DFT results

Formula & Symmetry & Functional & Result \\
\hline
LaP5 & P21/m & DFT (LDA) & 1/α at 30.4 nm (TDDFT) 92.8 nm; 1/α at 58.4 nm (TDDFT) 17.5 nm; TD-DFT reflectivity R at λ = 30.4 nm 0.44 %; TD-DFT reflectivity R at λ = 58.4 nm 6.8 %; optical penetration depth at 30.4 nm divided by that at 58.4 nm 5.3 \\
orthorhombic OSiSr$_3$ & C222$_1$ & DFT-HSE06 & magnetic moment per atom 0.00 Bohr magnetons per atom \\